DFT-PBEsol gives a neutral strontium-site vacancy (V(Sr)) in tetragonal F2OSb2Sr2Zr2 (space group I4/mmm) (supercell size: 36 atoms, reference: pure elements) a formation enthalpy of 3.77 eV.

DFT-PBEsol predicts that the (010) surface of monoclinic Cs2Ge3Te5 (space group C2/m) (6.5 Å thick) has a WF of 4.09 eV.